Computed values

Formula  Space group  Case  Functional  Remark  Formation energy [eV]
ordered Ge0.25Si0.75  #157  neutral vacant germanium site (site 2 of 2), 72-site supercell, μ_Si at the Si-rich limit  r²SCAN  doubtful  3.73
WPd12Sn3  #123  neutral tungsten-on-palladium antisite defect (site 1 of 5), 32-site supercell, all Δμ = 0 relative to the elemental phases  MACE-MPA-0 (machine-learned potential)  -  0.61
Sr4PdZn3  #25  neutral vacant strontium site (next to 2 Pd and 4 Zn), 32-site supercell, all Δμ = 0 relative to the elemental phases  PET-OMAD-S (machine-learned potential)  -  1.72
Ta2Fe3Sn  P63/mmc  neutral Ta vacancy, 36-atom cell, from the pure elements  PBEsol  -  2.55
Ag14GaGe  #38  neutral vacant silver site (site 7 of 7), 32-site supercell, all Δμ = 0 relative to the elemental phases  SevenNet-0 (machine-learned potential)  -  0.54
SrPbTeO6  #149  neutral lead self-interstitial, 27-site supercell, all Δμ = 0 relative to the elemental phases  GAM  -  0.65
Mg4La2IrCu  #38  neutral oxygen in an interstitial position, 24-site supercell, all Δμ = 0 relative to the elemental phases  N12  doubtful: it includes the strain energy of another functional's geometry  -4.59
PdNi3GeSi3  #146  neutral vacant silicon site, 32-site supercell, all Δμ = 0 relative to the elemental phases  PBEsol  -  -0.43
Fe9Co2Pt  #123  neutral platinum-on-iron antisite defect (next to 4 Co and 10 Fe), 24-site supercell, all Δμ = 0 relative to the elemental phases  PBEsol  -  0.07
Mg4Zr5  I4/mmm  neutral Zr vacancy (next to 6 Mg and 6 Zr), 27-atom cell, Zr-rich  PET-OMat-S (machine-learned potential)  -  1.42
PbCdSe2  #160  neutral vacant lead site, 28-site supercell, all Δμ = 0 relative to the elemental phases  r²SCAN+rVV10+SOC  doubtful  2.43
BaLa2RuO6  #148  neutral vacant lanthanum site, 40-site supercell, all Δμ = 0 relative to the elemental phases  PBEsol  -  5.55
Nb3Ni  #223  neutral niobium-on-nickel antisite defect, 32-site supercell, μ_Ni at the Ni-rich limit  HSE06  doubtful: it includes the strain energy of another functional's geometry  0.45
Y3Ag2Al  #164  neutral vacant silver site, 36-site supercell, all Δμ = 0 relative to the elemental phases  PET-MAD-S 1.6 (machine-learned potential)  -  1.21
IrAl6Si2  P31m  neutral Ir-on-Al antisite (4-fold site), 27-atom cell, from the pure elements  HSE06  doubtful: it includes the strain energy of another functional's geometry  -0.74
Y2SSeH2  #164  neutral sulfur-on-selenium antisite defect, 54-site supercell, all Δμ = 0 relative to the elemental phases  SCAN+rVV10  doubtful: it includes the strain energy of another functional's geometry  -0.49